First-principles data

Si1 W1 [P-6m2] | GGA-PBE | theoretical density: 11.69 g cm⁻³ | mean nearest-neighbor separation: 2.527 angstrom | a: 3.144 angstrom | c-axis length: 3.515 angstrom | average nearest-neighbor distance at the 6-coordinate Si site: 2.527 angstrom
CdSe (cadmium selenide) [P63/mmc] | GGA-PBE | theoretical density: 5.636 g cm⁻³ | mean nearest-neighbor separation: 2.674 angstrom | a: 4.631 angstrom | c-axis length: 6.073 angstrom | min. NN distance for Cd: 2.674 angstrom [lab value: CdSe (wurtzite, P63mc): density 5.63 g/cm³]
O6 Pb1 Sc2 Ti1 [Pmn21] | GGA-PBE | theoretical density: 5.939 g cm⁻³ | mean nearest-neighbor separation: 2.050 angstrom | a: 7.901 angstrom | lattice parameter b: 5.760 angstrom | c-axis length: 5.418 angstrom | average nearest-neighbor distance at the 6-coordinate Ti site: 2.041 angstrom
N3 Nb1 Zr2 [P-6m2] | GGA-PBE | theoretical density: 7.448 g cm⁻³ | mean nearest-neighbor separation: 2.267 angstrom | a: 3.061 angstrom | c-axis length: 8.717 angstrom | average nearest-neighbor distance at the 6-coordinate Zr site: 2.313 angstrom
ordered Pd2Ge0.5Si0.5 [Pmmn] | GGA-PBE | theoretical density: 9.771 g cm⁻³ | mean nearest-neighbor separation: 2.497 angstrom | a: 4.378 angstrom | lattice parameter b: 5.681 angstrom | c-axis length: 7.194 angstrom | Pd-site bond distance averaged over the first neighbor shell: 2.799 angstrom
Ba3 O9 Ru1 Ti2 [P4/mmm] | GGA-PBE | theoretical density: 6.413 g cm⁻³ | mean nearest-neighbor separation: 2.168 angstrom | a: 4.013 angstrom | c-axis length: 12.11 angstrom | average nearest-neighbor distance at the 6-coordinate Ru site: 2.021 angstrom
Ba1 Si2 Zr1 [Amm2] | GGA-PBEsol | theoretical density: 4.749 g cm⁻³ | mean nearest-neighbor separation: 2.719 angstrom | a: 3.724 angstrom | lattice parameter b: 4.029 angstrom | c-axis length: 13.27 angstrom | average nearest-neighbor distance at the 5-coordinate Ba site: 3.256 angstrom
Bi1 Sb1 Se1 Te2 [R3m] | PBE+D3(BJ) | theoretical density: 7.192 g cm⁻³ | mean nearest-neighbor separation: 3.018 angstrom | a: 4.242 angstrom | c-axis length: 29.55 angstrom | average nearest-neighbor distance at the 6-coordinate Bi site: 3.058 angstrom